Simulation summary

GeSi11 [Pmm2] by HSE06 hybrid DFT → theoretical widest gap in the density of states around EF 1.276 eV, theoretical E_gap (HOMO-LUMO) 1.276 eV